| formula | space group | functional | mean electron effective mass [m_e] |
|---|---|---|---|
| Al4PAs3 | R3m | PBE+D3 | 0.33 |